[HSE06 on r2SCAN geometries] silicon (Si) in Fd-3m, cubic, ordered alloy formed by replacing 1 out of every 16 Si atoms with Bi, F-43m Si15Bi cell, zero net charge, (111)[11-2] shear deformation with all other strains free to relax (remark: on a coarse k-mesh that may miss the band edges): band gap at the r2SCAN peak stress (highest occupied to lowest unoccupied level, zero if the solute adds carriers) = 0.00 eV